TM predicts that V3Te2Se2 (C2/m) (ferromagnetic (010) sheets with alternating magnetization) has a calculated E_gap of 0.00 eV.
LDA predicts that BaZnPbGa2 (Imm2) has an E_form of -0.37 eV atom⁻¹.